dielectric-dependent PBE0 predicts that the Ti0.7Ga0.3O1.85/ML MoTe2 interface (remark: a learned potential made the glass; this method failed its lab check) has a theoretical insulator gap of 5.020 eV. r2SCAN+rVV10 with HSE06 band edges predicts that P63mc AlN(10-10) on R-3m Ba3Nb2O8(0001) has a valence offset (film less substrate) of 3.53 eV and a conduction offset (film less substrate) of 2.98 eV.